{"formula": "polar orthorhombic HfO2 with Ce substituting for 6.25% of the cations", "case": "(111) film at 0% biaxial strain, one quasi-random Hf30Ce2O64 cell", "xc": "LDA", "remark": "not checked against measurements", "direction-averaged clamped-strain static permittivity": 22.4, "out-of-plane static dielectric constant at fixed strain": 22.4, "tr(ε∞)/3": 5.34, "low-frequency dielectric constant along [100], the long axis, at constant strain": 20.0, "static dielectric constant along b at fixed strain": 24.6, "ε33^S (static, polar axis c)": 22.6}
{"formula": "Cd-substituted perovskite SrTiO3 (1 Cd on Sr sites per 8 formula units)", "case": "stress-free, space group P-4m2, pseudocubic axes a ≤ b ≤ c, single domain at 0 K and fixed strain", "xc": "LDA", "remark": "the same calculation in r2SCAN+rVV10 missed its lab check; functionals disagree on whether it's polar; omits the quantum motion that keeps real SrTiO3 non-polar", "isotropic average of the static dielectric tensor": 800, "static relative permittivity along the a axis": 1040, "total (electronic + ionic) dielectric constant along b": 1040, "static permittivity εc": 327}
{"formula": "tetragonal (P42/nmc) HfO2 with V on 3.12% of the cation sites and N on 1.56% of the anion sites", "case": "stress-free, one quasi-random Hf31VO63N cell", "xc": "PBEsol", "remark": "the same calculation in r2SCAN+rVV10 missed its lab check; the tetragonal cell is distorted, and is tetragonal only on average", "direction-averaged clamped-strain static permittivity": 29.5, "lowest eigenvalue of the clamped static dielectric tensor": 19.3, "intermediate principal static dielectric constant (strain-clamped)": 32.3, "maximum principal value of the clamped static dielectric tensor (constant strain)": 37.0}
{"formula": "tetragonal (P42/nmc) phase of Hf0.5Zr0.5O2 doped with Y on 6.25% of cation sites, with 1.56% of the O sites vacant for charge compensation", "case": "clamped to the polar phase's (001) plane at +1% biaxial strain, in its own lowest orientation, one quasi-random Hf15Zr15Y2O63 cell", "xc": "r²SCAN+rVV10", "remark": "this method missed its lab check; the tetragonal cell is distorted, and is tetragonal only on average", "direction-averaged clamped-strain static permittivity": 41.9, "clamped static out-of-plane κ for a fourfold axis lying in the film plane": 50.6, "lowest eigenvalue of the clamped static dielectric tensor": 20.8, "intermediate principal static dielectric constant (strain-clamped)": 34.0, "maximum principal value of the clamped static dielectric tensor (constant strain)": 70.8}
{"formula": "polar orthorhombic (Pca21) HfO2 with Gd on 6.25% of the cation sites and compensating vacancies on 1.56% of the O sites", "case": "(001) film at +2% biaxial strain, one quasi-random Hf30Gd2O63 cell", "xc": "LDA", "remark": "not checked against measurements", "direction-averaged clamped-strain static permittivity": 23.4, "out-of-plane static dielectric constant at fixed strain": 23.4, "tr(ε∞)/3": 5.10, "low-frequency dielectric constant along [100], the long axis, at constant strain": 20.5, "static dielectric constant along b at fixed strain": 26.1, "ε33^S (static, polar axis c)": 23.4}
{"formula": "tetragonal polymorph of HfO2 (P42/nmc) with cerium replacing 18.8% of the host cations", "case": "stress-free, one quasi-random Hf26Ce6O64 cell", "xc": "r²SCAN+rVV10", "remark": "this method missed its lab check; the tetragonal cell is distorted, and is tetragonal only on average", "direction-averaged clamped-strain static permittivity": 28.9, "lowest eigenvalue of the clamped static dielectric tensor": 25.6, "intermediate principal static dielectric constant (strain-clamped)": 29.8, "maximum principal value of the clamped static dielectric tensor (constant strain)": 31.3}
{"formula": "tetragonal (P42/nmc) phase of Hf0.5Zr0.5O2 doped with Ca on 3.12% of cation sites, with 1.56% of the O sites vacant for charge compensation", "case": "clamped to the polar phase's (111) plane at -2% biaxial strain, in its own lowest orientation, one quasi-random Zr16Hf15CaO63 cell", "xc": "r²SCAN", "remark": "the same calculation in r2SCAN+rVV10 missed its lab check; the tetragonal cell is distorted, and is tetragonal only on average", "direction-averaged clamped-strain static permittivity": 29.1, "zero-frequency out-of-plane permittivity, strain-clamped, with the fourfold axis roughly 55° from the film normal": 30.4, "lowest eigenvalue of the clamped static dielectric tensor": 21.7, "intermediate principal static dielectric constant (strain-clamped)": 32.5, "maximum principal value of the clamped static dielectric tensor (constant strain)": 33.0}
{"formula": "periodic (110) heterostructure of alternating SrTiO3 and BaZrO3 perovskite layers", "case": "1 and 1 cation planes in turn, stress-free, space group Fmm2, pseudocubic axes a ≤ b, single domain at 0 K and fixed strain", "xc": "LDA", "remark": "the same calculation in r2SCAN+rVV10 missed its lab check; the cell is polar, so this may be a frozen ferroelectric's response; omits the quantum motion that keeps real SrTiO3 non-polar", "isotropic average of the static dielectric tensor": 47.0, "ε⊥(ω = 0) normal to the layers": 55.6, "static relative permittivity along the a axis": 55.5, "total (electronic + ionic) dielectric constant along b": 55.5, "static permittivity εc": 30.1}
{"formula": "monoclinic Hf0.5Zr0.5O2 (P21/c) with Ca on 3.12% of its metal sites, 1.56% of its O sites vacant as charge compensation and an extra 3.12% vacant without it", "case": "stress-free, one quasi-random Zr16Hf15CaO61 cell", "xc": "r²SCAN", "remark": "not checked against measurements", "direction-averaged clamped-strain static permittivity": 19.6, "tr(ε∞)/3": 5.19, "lowest eigenvalue of the clamped static dielectric tensor": 16.1, "intermediate principal static dielectric constant (strain-clamped)": 20.2, "maximum principal value of the clamped static dielectric tensor (constant strain)": 22.6}
{"formula": "monoclinic (P21/c) HfO2 with Ba on 6.25% of the cation sites and compensating vacancies on 3.12% of the O sites", "case": "clamped to the polar phase's (001) plane at 0% biaxial strain, in its own lowest orientation, one quasi-random Hf30Ba2O62 cell", "xc": "PBEsol", "remark": "not checked against measurements", "direction-averaged clamped-strain static permittivity": 19.4, "out-of-plane static permittivity at fixed strain, long axis along the film normal and twofold axis in plane": 16.5, "tr(ε∞)/3": 4.91, "lowest eigenvalue of the clamped static dielectric tensor": 16.2, "intermediate principal static dielectric constant (strain-clamped)": 20.7, "maximum principal value of the clamped static dielectric tensor (constant strain)": 21.3}
{"formula": "HfO2:Y,Ti (P21/c monoclinic), Y on 6.25% and Ti on 3.12% of cation sites, compensating vacancies on 1.56% of O sites", "case": "stress-free, one quasi-random Hf29Y2TiO63 cell", "xc": "r²SCAN+rVV10", "direction-averaged clamped-strain static permittivity": 17.4, "lowest eigenvalue of the clamped static dielectric tensor": 14.8, "intermediate principal static dielectric constant (strain-clamped)": 17.9, "maximum principal value of the clamped static dielectric tensor (constant strain)": 19.4}
{"formula": "anatase TiO2:Te (1 Te_Ti per 8 f.u.)", "case": "stress-free, space group Cm, the ideal anatase cell's axes a ≤ b, single domain at 0 K and fixed strain", "xc": "PBEsol", "remark": "the same calculation in r2SCAN+rVV10 missed its lab check; functionals disagree on whether it's polar; the cell is polar, so this may be a frozen ferroelectric's response; the gap is narrow, which makes responses unsure", "isotropic average of the static dielectric tensor": 69.5, "static relative permittivity along the a axis": 87.5, "total (electronic + ionic) dielectric constant along b": 82.3, "static permittivity εc": 38.6}
{"formula": "orthorhombic (oIII, Pca2_1) HfO2 with 1.56% of its oxygen sites left vacant without charge compensation", "case": "(111) film at +2% biaxial strain, Hf32O63 cell", "xc": "LDA", "remark": "not checked against measurements", "direction-averaged clamped-strain static permittivity": 23.2, "out-of-plane static dielectric constant at fixed strain": 21.8, "tr(ε∞)/3": 5.36, "low-frequency dielectric constant along [100], the long axis, at constant strain": 20.4, "static dielectric constant along b at fixed strain": 25.7, "ε33^S (static, polar axis c)": 23.4}
{"formula": "Ruddlesden-Popper Sr3Ti2O7 with 1 Hf for Ti in 2 formula units", "case": "stress-free, space group C2, the ideal Ruddlesden-Popper cell's axes a ≤ b, single domain at 0 K and fixed strain", "xc": "LDA", "remark": "the same calculation in r2SCAN+rVV10 missed its lab check; the cell is polar, so this may be a frozen ferroelectric's response; its symmetry isn't settled", "isotropic average of the static dielectric tensor": 88.9, "static relative permittivity along the a axis": 120, "total (electronic + ionic) dielectric constant along b": 122, "static permittivity εc": 25.2}
{"formula": "(La, Nb)-codoped t-HfO2 (P42/nmc) with dopants on 3.12% and 3.12% of cation sites, respectively", "case": "stress-free, one quasi-random Hf30LaNbO64 cell", "xc": "HSE06", "remark": "the same calculation in r2SCAN+rVV10 missed its lab check; the tetragonal cell is distorted, and is tetragonal only on average", "direction-averaged clamped-strain static permittivity": 28.3, "lowest eigenvalue of the clamped static dielectric tensor": 18.2, "intermediate principal static dielectric constant (strain-clamped)": 32.5, "maximum principal value of the clamped static dielectric tensor (constant strain)": 34.2}
{"formula": "Ge-doped m-ZrO2 (P21/c), 6.25 cat% Ge", "case": "clamped to the polar phase's (111) plane at -1% biaxial strain, in its own lowest orientation, one quasi-random Zr30Ge2O64 cell", "xc": "LDA", "remark": "not checked against measurements; the monoclinic phase is strongly distorted", "direction-averaged clamped-strain static permittivity": 23.9, "static permittivity normal to the film at fixed strain, with its long axis at about 55° to the film's normal, its twofold axis at about 55° to the film's normal and the normal within its acute angle": 23.0, "tr(ε∞)/3": 5.27, "lowest eigenvalue of the clamped static dielectric tensor": 17.4, "intermediate principal static dielectric constant (strain-clamped)": 23.6, "maximum principal value of the clamped static dielectric tensor (constant strain)": 30.7}
{"formula": "In,Nb-codoped polar orthorhombic HfO2 (Pca2₁) with 3.12% In and 3.12% Nb on the cation sites", "case": "stress-free, one quasi-random Hf30InNbO64 cell", "xc": "r²SCAN", "direction-averaged clamped-strain static permittivity": 22.2, "low-frequency dielectric constant along [100], the long axis, at constant strain": 19.6, "static dielectric constant along b at fixed strain": 24.2, "ε33^S (static, polar axis c)": 22.6}
{"formula": "rock-salt MgO with 4 Be for Mg in 16 formula units", "case": "one quasi-random cell, (001) film at -2% biaxial strain, space group P1, pseudocubic axes a ≤ b, single domain at 0 K and fixed strain", "xc": "LDA", "remark": "the same calculation in r2SCAN+rVV10 missed its lab check; r2SCAN+rVV10 misses the rise in permittivity seen in real (Be,Mg)O films", "isotropic average of the static dielectric tensor": 10.3, "static out-of-plane permittivity": 11.8, "static relative permittivity along the a axis": 8.88, "total (electronic + ionic) dielectric constant along b": 10.2, "static permittivity εc": 11.8}
{"formula": "HfO2:Y (monoclinic P21/c, 12.5 cat.% Y, compensating V_O at 3.12% of O sites, dopants sequentially filling adjacent cation planes ⊥ polar-phase c axis)", "case": "stress-free, Hf28Y4O62 cell", "xc": "HSE06", "direction-averaged clamped-strain static permittivity": 17.2, "lowest eigenvalue of the clamped static dielectric tensor": 15.1, "intermediate principal static dielectric constant (strain-clamped)": 17.5, "maximum principal value of the clamped static dielectric tensor (constant strain)": 19.1}
{"formula": "Nb,N-codoped t-ZrO2 (P42/nmc) with 3.12% Nb on the cation sublattice and 1.56% N on the anion sublattice", "case": "stress-free, one quasi-random Zr31NbO63N cell", "xc": "LDA", "remark": "the same calculation in r2SCAN+rVV10 missed its lab check", "direction-averaged clamped-strain static permittivity": 40.3, "lowest eigenvalue of the clamped static dielectric tensor": 20.7, "intermediate principal static dielectric constant (strain-clamped)": 49.9, "maximum principal value of the clamped static dielectric tensor (constant strain)": 50.3}
{"formula": "tetragonal (P42/nmc) Hf0.5Zr0.5O2 with Al on 3.12% of the cation sites and Ta on 3.12% of the cation sites", "case": "stress-free, one quasi-random Hf15Zr15AlTaO64 cell", "xc": "HSE06", "remark": "the same calculation in r2SCAN+rVV10 missed its lab check; the tetragonal cell is distorted, and is tetragonal only on average; the cell is held, and may deform if free; functionals disagree widely", "direction-averaged clamped-strain static permittivity": 37.4, "lowest eigenvalue of the clamped static dielectric tensor": 18.4, "intermediate principal static dielectric constant (strain-clamped)": 41.2, "maximum principal value of the clamped static dielectric tensor (constant strain)": 52.7}
{"formula": "Zr-doped m-HfO2 (P21/c), 50 cat% Zr", "case": "stress-free, one quasi-random Hf16Zr16O64 cell", "xc": "LDA", "direction-averaged clamped-strain static permittivity": 18.5, "lowest eigenvalue of the clamped static dielectric tensor": 15.0, "intermediate principal static dielectric constant (strain-clamped)": 19.2, "maximum principal value of the clamped static dielectric tensor (constant strain)": 21.2}
{"formula": "Sb-substituted m-phase HfO2 (P21/c) with a Sb cation fraction of 18.8% and a compensating O-vacancy fraction of 4.69%", "case": "stress-free, one quasi-random Hf26Sb6O61 cell", "xc": "PBEsol", "direction-averaged clamped-strain static permittivity": 21.7, "lowest eigenvalue of the clamped static dielectric tensor": 18.2, "intermediate principal static dielectric constant (strain-clamped)": 21.7, "maximum principal value of the clamped static dielectric tensor (constant strain)": 25.1}
{"formula": "Pca2₁ Hf0.5Zr0.5O2", "case": "(111) film at -1% biaxial strain, one quasi-random Hf16Zr16O64 cell", "xc": "PBEsol", "remark": "not checked against measurements", "direction-averaged clamped-strain static permittivity": 23.5, "out-of-plane static dielectric constant at fixed strain": 24.3, "tr(ε∞)/3": 5.34, "low-frequency dielectric constant along [100], the long axis, at constant strain": 20.6, "static dielectric constant along b at fixed strain": 25.8, "ε33^S (static, polar axis c)": 23.9}